DFT results

With DFT (r2SCAN), we obtain for Al2ZnMo [I-4m2] (remark: metallic, and in good metals electrons carry most of the heat) a bulk-to-shear modulus ratio of 1.36, a P-wave velocity VP of 6.98 km/s, a speed of sound (transverse waves) of 4.25 km/s, a vm of 4.70 km/s, a T_Debye of 574 K and a theoretical minimum κL of 1.5 W/m-K. With DFT (r2SCAN), we obtain for FeHfMgSc [P4mm] (remark: metallic, and in good metals electrons carry most of the heat) a bulk-to-shear modulus ratio of 1.97, a P-wave velocity VP of 4.29 km/s, a speed of sound (transverse waves) of 2.36 km/s, a vm of 2.63 km/s, a T_Debye of 291 K and a theoretical minimum κL of 0.69 W/m-K. Calculations on Ga2La2Si [Cmcm] with DFT (r2SCAN) (remark: metallic, and in good metals electrons carry most of the heat) yield a bulk-to-shear modulus ratio of 1.56, a P-wave velocity VP of 4.69 km/s, a speed of sound (transverse waves) of 2.75 km/s, a vm of 3.05 km/s, a T_Debye of 312 K and a theoretical minimum κL of 0.67 W/m-K. With DFT (r2SCAN), we obtain for VAs (vanadium monoarsenide) [Cmcm] (remark: metallic, and in good metals electrons carry most of the heat) a bulk-to-shear modulus ratio of 1.37, a P-wave velocity VP of 5.79 km/s, a speed of sound (transverse waves) of 3.52 km/s, a vm of 3.89 km/s, a T_Debye of 457 K and a theoretical minimum κL of 1.1 W/m-K. With DFT (r2SCAN), we obtain for CaIrN [P42/mmc] (remark: metallic, and in good metals electrons carry most of the heat) a bulk-to-shear modulus ratio of 2.05, a P-wave velocity VP of 4.90 km/s, a speed of sound (transverse waves) of 2.67 km/s, a vm of 2.98 km/s, a T_Debye of 348 K and a theoretical minimum κL of 0.88 W/m-K. Calculations on GaIr3La4 [Pmm2] with DFT (r2SCAN) (remark: metallic, and in good metals electrons carry most of the heat) yield a bulk-to-shear modulus ratio of 4.24, a P-wave velocity VP of 3.21 km/s, a speed of sound (transverse waves) of 1.36 km/s, a vm of 1.54 km/s, a T_Debye of 156 K and a theoretical minimum κL of 0.39 W/m-K. With DFT (r2SCAN), we obtain for TaSc5 [Amm2] (remark: metallic, and in good metals electrons carry most of the heat) a bulk-to-shear modulus ratio of 1.93, a P-wave velocity VP of 4.95 km/s, a speed of sound (transverse waves) of 2.74 km/s, a vm of 3.05 km/s, a T_Debye of 319 K and a theoretical minimum κL of 0.72 W/m-K. Calculations on MgNiGa4O8 [R3m] with r2SCAN+U yield a bulk-to-shear modulus ratio of 2.25, a P-wave velocity VP of 7.38 km/s, a speed of sound (transverse waves) of 3.90 km/s, a vm of 4.36 km/s, a T_Debye of 598 K and a theoretical minimum κL of 1.8 W/m-K.